{"compound": "CuAgBa2As2", "space_group": "P-6m2", "method": "AM05", "ΔEf [eV/atom]": -0.75}
{"compound": "CdSb2PbO6", "space_group": "R3", "method": "LDA", "calculated minimum direct energy gap [eV]": 1.510}
{"compound": "Al3GaN4", "space_group": "P-43m", "system": "-0.75% biaxial strain in the (001) plane", "method": "r2SCAN", "ρ [g cm⁻³]": 4.056, "mean nearest-neighbor separation [angstrom]": 1.894, "min. Al–1NN distance [angstrom]": 1.887, "longest Al–neighbour distance in the first coordination sphere [angstrom]": 1.887, "relative change in the (001) interplanar spacing [%]": 0.794}
{"compound": "Ta2Ni3Rh", "space_group": "R-3m", "method": "SevenNet-l3i5 (machine-learned potential)", "remark": "without LO-TO splitting", "top zone-centre optical mode [cm⁻¹]": 372}
{"compound": "rhombohedral WS2", "system": "+4.5% shear strain between [1-100] and [11-20]", "method": "PET-OMat-S+D3(BJ) (machine-learned potential)", "strain energy [meV atom⁻¹]": 10.47, "tangential stress [GPa]": 4.247}
{"compound": "AlK3P2", "space_group": "Ibam", "system": "+1.6% biaxial strain in the (001) plane", "method": "HSE06", "calculated bandgap energy [eV]": 1.47}
{"compound": "Zn5STe4", "space_group": "R3m", "method": "PET-MAD-S 1.6 (machine-learned potential)", "ΔEf [eV/atom]": -0.63}
{"compound": "NbLaBa2O6", "space_group": "I4/m", "system": "-1.6% uniaxial strain along [100]", "method": "HSE06", "calculated bandgap energy [eV]": 4.59}
{"compound": "Cd3Mg2S5", "space_group": "R-3m", "method": "HSE06", "calculated bandgap energy [eV]": 1.81}
{"compound": "Al2In2PAs3", "space_group": "P3m1", "system": "-1.2% biaxial strain in the (10-10) plane", "method": "PET-MAD-S 1.6 (machine-learned potential)", "atomic volume [Å³/atom]": 24.6}
{"compound": "K4SSe", "space_group": "R-3m", "method": "LDA", "remark": "doubtful", "harmonic mean of the directional hole effective masses [m_e]": 2.977}
{"compound": "Cd3MgS4", "space_group": "P3m1", "method": "HSEsol", "atomic volume [Å³/atom]": 24.0}